DFT results

| formula | system | method | remark | result |
|---|---|---|---|---|
| SiCl<sub>3</sub>F_ads → SiCl<sub>3</sub>_ads + F_ads on silicon-terminated NbSi<sub>2</sub>(10-12) | - | r2SCAN+rVV10//rev-vdW-DF2 | not checked against measurements | energy of reaction with all species adsorbed separately -0.44 eV |
| dried amorphous SiO2, with strained, exposed Si and 1.4 free OH per nm² | reaction GeCl4 → GeCl3* + Cl* (opening one of the surface's Si-O bonds), 1.45 nm² cell | r2SCAN+rVV10 | not checked against measurements; one patch of a glass that a learned potential made; the slab has a lower form | energy of the adsorbed products relative to the separated reactants -1.02 eV |
| reaction AlH(hfac)* → Al(hfac)* + H* on Al-terminated θ-CuAl2(001) | hfac: hexafluoroacetylacetonate | r2SCAN+rVV10//rev-vdW-DF2 | this method puts whole depositions too far uphill | energy of reaction with all species adsorbed separately 0.74 eV |
| TiN(100) (clean surface) | reaction Mo(C6H6)2 → C12H11Mo* + H* (by C-H scission, on the surface's metal atoms) at a full inhibitor layer of aniline (bound by aniline → C6H6N* + ½ H2; 4.5 per nm²), 1.78 nm² cell | rev-vdW-DF2//r2SCAN+rVV10 | not checked against measurements; a spectator ligand has slipped on or left its metal; a structure isn't fully relaxed; other bonds change too | energy of the adsorbed products relative to the separated reactants 3.70 eV |
| c-[CCH(O)CHCHCHCH]* → CHCHCHCHCCHO* on Ir(211) | - | r2SCAN+rVV10//rev-vdW-DF2 | not checked against measurements | energy of reaction with all species adsorbed separately -1.04 eV |
| amorphous Al<sub>2</sub>O<sub>3</sub> with 7.2 OH per 100 Å² of surface | reaction O-H* + MoCl5 → O-MoCl4* + HCl at a full inhibitor layer of pyrrole (bound by pyrrole + OH* → C4H4N* + H2O; 2.7 per nm²), 1.11 nm² cell | r2SCAN+rVV10 | not checked against measurements; one patch of a glass that a learned potential made; the separated products may be too high; the slab has a lower form | overall energy change of reaction from isolated reactants to isolated products -0.45 eV |
| TaN(10-11) surface reaction CH<sub>3</sub>* → CH<sub>2</sub>* + H* (ε phase, N-terminated slab) | - | optB88-vdW//rev-vdW-DF2 | not checked against measurements | energy of reaction with all species adsorbed separately -0.59 eV |
| Si(111) covered by 1 ML H (one per top Si atom) | etch step (*Si)Ge(OH)3 → *Si(OH) + Ge(OH)2(g) (Ge(OH)2 leaving), 1.15 nm² cell | HSE06-D3(BJ)//r2SCAN+rVV10 | r2SCAN+rVV10 missed its lab check on desorption | energy of reaction with the products at infinite separation 0.67 eV; energy to desorb the gaseous product 0.53 eV |
| clean Mo(110) | reaction MoO2Cl2 → MoOCl2* + O* at a full inhibitor layer of CF3COOH (bound by CF3COOH → C2OF3* + O* + ½ H2; 3.9 per nm²), 1.54 nm² cell | rev-vdW-DF2//r2SCAN+rVV10 | not checked against measurements | energy of the adsorbed products relative to the separated reactants -1.18 eV |
| the reaction cyclo[CH2CH2CH2CHCHCH]* → chd* + H* on Mo/N-terminated β-Mo2N(001) | chd: 1,3-cyclohexadiene | optB88-vdW//rev-vdW-DF2 | not checked against measurements | energy of reaction with all species adsorbed separately -0.26 eV |
| dissociation step *CHC → *CH + *C on the (100) facet of HfN terminated by both Hf and N | - | r2SCAN+rVV10//rev-vdW-DF2 | not checked against measurements; the program warned about an electronic state | energy of reaction with all species adsorbed separately 1.55 eV |
| AlN(0001) slab in which three of every four top aluminum atoms carry NH<sub>2</sub> and the fourth carries NH<sub>3</sub> | reaction N-H* + MoO2Br2 → N-MoO2Br* + HBr, 1.00 nm² cell | ωB97M-V//r2SCAN+rVV10 | not checked against measurements; the polar slab has an unscreened field | overall energy change of reaction from isolated reactants to isolated products 0.23 eV |
| the reaction cyclo[CCCHCHCHCH]* → CCHCHCHCHC* on Rh(111) | - | r2SCAN+rVV10//rev-vdW-DF2 | not checked against measurements; the slab's lower magnetic state isn't used | energy of reaction with all species adsorbed separately -0.77 eV |
| AlH<sub>2</sub>F* -> AlH<sub>2</sub>* + F* on γ-TiAl(110) with Al termination | - | RPBE//rev-vdW-DF2 | this method puts whole depositions too far uphill; a bond is so stretched that an adsorbate may be little more than its pieces | energy of reaction with all species adsorbed separately 0.48 eV |
| elementary step C<sub>2</sub>H<sub>5</sub>(ad) → CH<sub>3</sub>(ad) + CH<sub>2</sub>(ad) on TiSi(210) terminated by Si atoms (axis order b < c < a) | - | rev-vdW-DF2 | not checked against measurements | energy of reaction with all species adsorbed separately -0.02 eV |
| the reaction Al(CH3CH(CH2)CH3)(acac)* → Al(CH3CH(CH2)CH3)* + acac* on Al/Rh-terminated RhAl(110) | acac: acetylacetonate | optB88-vdW//rev-vdW-DF2 | this method puts whole depositions too far uphill | energy of reaction with all species adsorbed separately 0.97 eV |
| hydroxylated m-ZrO<sub>2</sub>(-111) with 4.5 bridging OH/nm² | reaction O-H* + MoCl5 → O-MoCl4* + HCl at a full inhibitor layer of acetic acid (bound by AcOH + OH* → C2H3O2* + H2O; 4.5 per nm²), less one molecule per cell,, 1.33 nm² cell | r2SCAN+rVV10 | not checked against measurements | energy of the adsorbed products relative to the separated reactants -1.44 eV; overall energy change of reaction from isolated reactants to isolated products -1.21 eV |
| surface reaction Al(CH<sub>3</sub>)<sub>2</sub>Cl_ads → Al(CH<sub>3</sub>)<sub>2</sub>_ads + Cl_ads on CoAl(110), Al/Co termination | - | rev-vdW-DF2 | this method puts whole depositions too far uphill | energy of reaction with all species adsorbed separately -0.20 eV |
| clean (110) surface of AlAs | reaction Si (adatom) + Al (top layer) → Si (top layer) + Al (adatom) (an adatom's exchange into the top layer), 1.36 nm² cell | rev-vdW-DF2//r2SCAN+rVV10 | not checked against measurements | E<sub>rxn</sub> -0.12 eV |
| H-terminated Si<sub>0.5</sub>Ge<sub>0.5</sub>(100)-(2×1) (one H per dimer atom) | reaction Ge-H* + PH3 → Ge-PH2* + H2, 1.22 nm² cell | optB88-vdW//r2SCAN+rVV10 | not checked against measurements; one random arrangement of the alloy | energy of the adsorbed products relative to the separated reactants -0.46 eV; overall energy change of reaction from isolated reactants to isolated products -0.41 eV; ΔE<sub>des</sub> (gaseous product) 0.05 eV |
| bare C54-TiSi2(001) | reaction MoO2Cl2 → MoOCl2* + O* at a full inhibitor layer of 3-hexyne (bound by hexyne → C6H9* + H*; 2.6 per nm²), 1.57 nm² cell | rev-vdW-DF2//r2SCAN+rVV10 | not checked against measurements; the slab has a lower form | energy of the adsorbed products relative to the separated reactants -1.89 eV |
| reaction NH* + O* → OH* + N* on Si-terminated CoSi2(111) precovered with 5.4 SiCl per nm² | 1.12 nm² cell | optB88-vdW//rev-vdW-DF2 | not checked against measurements; the products may have a lower form, or attract | energy of reaction with all species adsorbed separately 0.56 eV |
| amorphous Ta<sub>2</sub>O<sub>5</sub> with 4.7 OH per 100 Å² of surface | reaction O-H* + Ru(C6H6)(chd) → O-Ru(chd)(C6H6·H)* (Ru(C6H6)(chd) = (benzene)(1,3-cyclohexadiene)ruthenium), 1.27 nm² cell | HSE06-D3(BJ)//r2SCAN+rVV10 | not checked against measurements; one patch of a glass that a learned potential made; the slab has a lower form | E(adsorbed products) − E(separated reactants), with the surface annealed -0.64 eV |
| surface reaction SiI<sub>3</sub>N(C(CH<sub>3</sub>)(NCH(CH<sub>3</sub>)<sub>2</sub>))(CH(CH<sub>3</sub>)<sub>2</sub>)(ads) → SiI<sub>2</sub>N(C(CH<sub>3</sub>)(NCH(CH<sub>3</sub>)<sub>2</sub>))(CH(CH<sub>3</sub>)<sub>2</sub>)(ads) + I(ads) on CoSi(100) with Co/Si termination | - | optB88-vdW//rev-vdW-DF2 | not checked against measurements; an adsorbate has partly split; a lower, chelated state may have been missed | energy of reaction with all species adsorbed separately -1.01 eV |